When the acac-release step SiH2OC(CH3)(CHC(CH3)(O))* ⟶ acac* + SiH2* at the Ir(100) surface (acac: acetylacetonate) is calculated with rev-vdW-DF2 (remark: this method missed its lab check; the saddle is mainly another motion than the bond's breaking; further bonds break past the saddle), the activation barrier from the adsorbed reactant is 0.22 eV. When the elementary step Si3H8* → SiH3SiH2SiH2* + H* on CoSi(100) (Co/Si termination) precovered with 1.9 cyclopentadienyl (Cp) per nm² (lateral cell area: 1.56 nm²) is calculated with optB88-vdW//rev-vdW-DF2 (remark: the same calculation in rev-vdW-DF2 missed its lab check on clean surfaces' barriers; an adsorbate has partly split; an adsorbed state may be short-lived; it may split as it lands), the activation barrier from the adsorbed reactant is 0.28 eV. We ran r2SCAN+rVV10//rev-vdW-DF2 on Ni(CO)4* → Ni(CO)3* + CO* on Si-terminated NiSi2(111) with 5.2 CH3 nm⁻² preadsorbed (lateral cell area: 1.15 nm²) (remark: the same calculation in rev-vdW-DF2 missed its lab check on clean surfaces' barriers) and found that its activation barrier from the adsorbed reactant is 0.37 eV. When the reaction Al(CH3CH(CH2)CH3)2(MeCp)* → Al(CH3CH(CH2)CH3)(MeCp)* + CH3CH(CH2)CH3* on Al-terminated D023-ZrAl3(110) is calculated with optB88-vdW//rev-vdW-DF2 (remark: the same calculation in rev-vdW-DF2 missed its lab check), the activation barrier from the adsorbed reactant is 0.08 eV and the energy of the transition state relative to the gas-phase reactant is -1.34 eV. When the elementary step CH3OH* → CH3* + OH* over Mo(321) in the presence of 1.2 preadsorbed C6H6 species per nm² (lateral cell area: 1.67 nm²) is calculated with r2SCAN+rVV10//rev-vdW-DF2 (remark: the same calculation in rev-vdW-DF2 missed its lab check on clean surfaces' barriers), the activation barrier from the adsorbed reactant is 0.74 eV and the reverse activation barrier from the separately adsorbed products is 3.26 eV. We ran RPBE//rev-vdW-DF2 on the reaction Si2H6* → SiH3SiH2* + H* on Rh(111) precovered with 11.9 F per nm² (1.01 nm² cell) (remark: an adsorbed state may be short-lived; it may split as it lands; the saddle has no imaginary mode on a rigid slab; a reactant or product has no intact minimum; the reactant is unbound in this method, so this means little) and found that its activation barrier from the adsorbed reactant is 0.20 eV. We ran rev-vdW-DF2 on the reaction cyclo[C(CHCH2)CHCHCHCH]* → cyclo[C(CHCH)CHCHCHCH]* + H* on Al/Ru-terminated RuAl(110) (remark: this method missed its lab check) and found that its activation barrier from the adsorbed reactant is 0.23 eV. When the elementary step HCOOH* → HCO* + OH* over Ru(0001) in the presence of 5.9 preadsorbed CO species per nm² (lateral cell area: 1.02 nm²) is calculated with RPBE//rev-vdW-DF2 (remark: the reactant is unbound in this method, so this means little), the activation barrier from the adsorbed reactant is 0.48 eV. When the dissociation of adsorbed H2O into adsorbed OH and adsorbed H on the Si-terminated (011) surface of IrSi (b < a < c setting) precovered with 15.3 Si per nm² (lateral cell area: 1.57 nm²) is calculated with optB88-vdW//rev-vdW-DF2 (remark: the same calculation in rev-vdW-DF2 missed its lab check on clean surfaces' barriers; the surface itself rearranges; the layer is metastable), the activation barrier from the adsorbed reactant is 0.25 eV and the reverse activation barrier from the separately adsorbed products is 2.18 eV. We ran optB88-vdW//rev-vdW-DF2 on the splitting of Al(CH2CHCH2)(C2H5)* into Al(CH2CHCH2)* and C2H5* on the NiAl(100) surface with aluminum as the outermost layer (remark: the same calculation in rev-vdW-DF2 missed its lab check; the barrier may be far too high, as the path may not begin at the reactant's lowest pose) and found that its activation barrier from the adsorbed reactant is 0.99 eV. We ran rev-vdW-DF2 on Si3H8* → SiH3SiHSiH3* + H* on Si-terminated C54-TiSi2(111) with 8.8 Br/nm² preadsorbed (lateral cell area: 1.36 nm²) (remark: this method missed its lab check on clean surfaces' barriers; the surface itself rearranges; the layer rearranges into a lower form than its reference; it may split as it lands; the layer has a lower arrangement that the search missed; counts from the reactant's rearranged layer; the top may be too high, as its layer is in a higher form than the reactant's; the search may have missed a lower arrangement of the layer; may include a further rebuilding of the surface; the layer is metastable) and found that its activation barrier from the adsorbed reactant is 1.98 eV. We ran rev-vdW-DF2 on the reaction Sc(cyclo[CCHCHCHCH])* → Sc* + cyclo[CCHCHCHCH]* on Sc/Si-terminated ScSi(010) (axes c < a < b) (remark: this method missed its lab check; the saddle has no imaginary mode on a rigid slab; DFT didn't follow the whole path) and found that its activation barrier from the adsorbed reactant is 1.74 eV. We ran r2SCAN+rVV10//rev-vdW-DF2 on the reaction Mo(CH3NCH2)(N(CH3)2)3* → Mo(N(CH3)2)3* + CH3NCH2* on Si-terminated Mo5Si3(110) (remark: the same calculation in rev-vdW-DF2 missed its lab check; further bonds break past the saddle) and found that its activation barrier from the adsorbed reactant is 1.18 eV. When SiCl2F* → SiCl2* + F* on Si-terminated HfSi(210) (b < c < a) is calculated with r2SCAN+rVV10//rev-vdW-DF2 (remark: the same calculation in rev-vdW-DF2 missed its lab check), the activation barrier from the adsorbed reactant is 0.66 eV. We ran optB88-vdW//rev-vdW-DF2 on the reaction Ni(CH3NC(CH3)NCH2)* → Ni* + CH3NC(CH3)NCH2* on Al-terminated Ni2Al3(10-11) (remark: the same calculation in rev-vdW-DF2 missed its lab check; the saddle has no imaginary mode on a rigid slab) and found that its activation barrier from the adsorbed reactant is 0.65 eV. When the surface reaction CH3CNCH3* → CH3CNCH2* + H* over θ-CuAl2(101) (Al/Cu termination) is calculated with RPBE//rev-vdW-DF2, the activation barrier from the adsorbed reactant is 1.19 eV.